Computed values

tetragonal scheelite bismuth vanadate
functional: r²SCANh
computed energy gap: 3.3 eV

NaOsBr6 (R-3m, rhombohedral), at 1 GPa
functional: hybrid DFT (HSE06)
lattice constant a: 7.011 Å
c-axis lattice parameter: 19.12 Å
density ρ: 4.239 g/cm3
nearest-neighbor distance averaged over all atoms: 2.632 Å
mean distance between the sodium site and the 12 closest atoms: 3.925 Å

ZrTiMoCo (P4mm, tetragonal)
functional: PET-OMat-S (machine-learned potential)
K_0: 154 GPa

ZrMn6GaSn5 (P-6m2, hexagonal)
functional: optPBE-vdW
mean atomic volume: 17 Å³/atom

PF3 (phosphorus trifluoride) (Ama2, orthorhombic), +1.5% biaxial strain in the (100) plane, other dimensions held
functional: r²SCAN+D4
electron effective mass m*: 1.89 m0

Cu3Tl2SeS (R3m, rhombohedral)
functional: DFT (LDA)
density of states N(E) averaged over approximately E_F ± 0.2 eV: 0.240 states/eV per atom

Lu2SiSe (R-3m, rhombohedral)
functional: hybrid DFT (HSE06)
K_0: 70 GPa

ordered In0.75Ga0.25Te, atomically thin sheet
functional: DFT (LDA)
VBM depth below vacuum: 5.6 eV

ordered Sn0.5Ge0.5Se0.5Te0.5 (R3m, rhombohedral), -2% biaxial strain in the (10-10) plane
functional: DFT (LDA)
computed energy gap: 0.1 eV

RuCo4Ag3 (Pmmm, orthorhombic)
functional: DFT (PBEsol)
density ρ: 10.36 g/cm3
nearest-neighbor distance averaged over all atoms: 2.601 Å
lattice constant a: 3.679 Å
lattice parameter b: 3.804 Å
c-axis lattice parameter: 7.568 Å
mean distance between the silver site and the 12 closest atoms: 2.667 Å

Mg4Nb2O9 (P321, trigonal), P321 order with 50% unlike pairs
functional: MACE-MPA-0 (machine-learned potential)
relative energy vs. P-3c1 ordering: 133.5 meV/atom

MoNi7 (Fm-3m, cubic), -4.5% biaxial strain in the (001) plane
functional: DFT (PBEsol)
computed energy gap: 0.0 eV